First-principles data

| Formula | Symmetry | Case | Method | Shortest interatomic distance to Si at the core in charge state 0 [angstrom] | Löwdin charge on Si at the dislocation core in charge state 0 [e] | Distance from the dislocation core center to the most stable site, q = 0 [angstrom] | Excess Voronoi cell volume in the defect-free core at its preferred segregation site (charge state 0) [%] |
|---|---|---|---|---|---|---|---|
| C | Fd3̄m, no. 227 | silicon replacing carbon at the Frank partial dislocation bordering an inserted extra plane, Burgers vector 1/3⟨111⟩, line along ⟨110⟩, fault plane (111), core structure: 5/7 ring, with every atom fourfold, one defect per 10.1 Å of line | r2SCAN | 1.73 | 1.20 | 1.5 | 11.5 |